DFT results

compound; space group; theory; cell volume per atom [Å^3/atom]
GdSn; Pm-3m; GGA-PBEsol; 26.6